With r2SCAN on HSE06 geometries, we obtain for a defect pair of substitutional P on the Si site and the Si vacancy (PSi–VSi) in zinc blende carborundum (polytype 3C, defect charge -1, total spin 1, point group close to Cs) an integrated spin density summed over all C sites of 1.94 electrons, an integrated spin density summed over all P sites of 0.00 electrons and an integrated spin density summed over all Si sites of 0.06 electrons. Calculations on a defect pair of substitutional C on the O site and substitutional Mg on the Zr site (CO–MgZr) in m-zirconium oxide (S = 1/2 center of charge -1 and roughly C1 symmetry, on the O site coordinated by 3 Zr at 2.09 Å on average) with DD-PBE0 on HSE06 geometries (remark: this charge is never the stable one) yield an integrated spin density summed over all C sites of 0.59 electrons, an integrated spin density summed over all Mg sites of 0.00 electrons, an integrated spin density summed over all O sites of 0.23 electrons and an integrated spin density summed over all Zr sites of 0.17 electrons. With r2SCAN on HSE06 geometries, we obtain for a defect pair of substitutional C on the O site and substitutional La on the Hf site (CO–LaHf) in ferroelectric orthorhombic hafnium dioxide (S = 1/2 center of charge 0 and roughly C1 symmetry, on the O site coordinated by 4 Hf at 2.18 Å on average) (remark: the electron may be partly the host's own) an integrated spin density summed over all C sites of 0.59 electrons, an integrated spin density summed over all Hf sites of 0.10 electrons, an integrated spin density summed over all La sites of 0.02 electrons and an integrated spin density summed over all O sites of 0.29 electrons. Calculations on a defect pair of C at a substitutional site and S at a substitutional site (CGe–SGe) in Ge (germanium) (q = +1, S = 1/2, nearly C_3v, lattice parameters fixed at experimental values) with DD-PBE0 on HSE06 geometries yield an integrated spin density summed over all C sites of 0.53 electrons, an integrated spin density summed over all Ge sites of 0.45 electrons and an integrated spin density summed over all S sites of 0.02 electrons. With DD-PBE0 on HSE06 geometries, we obtain for a defect pair of Ge at a substitutional site and Mg at a substitutional site (GeC–MgC) in C (carbon) (Fd3̄m, #227) (charge state +1, total spin 1/2, point group approx. Cs) an integrated spin density summed over all C sites of 0.98 electrons, an integrated spin density summed over all Ge sites of -0.01 electrons and an integrated spin density summed over all Mg sites of 0.03 electrons. Calculations on C on Si's site next to Ge on Si's site in β-Si3N4 (P63/m) (charge -1, spin 1/2, about C1 symmetry) with DD-PBE0 on HSE06 geometries yield an integrated spin density summed over all C sites of 0.62 electrons, an integrated spin density summed over all Ge sites of 0.04 electrons, an integrated spin density summed over all N sites of 0.21 electrons and an integrated spin density summed over all Si sites of 0.13 electrons.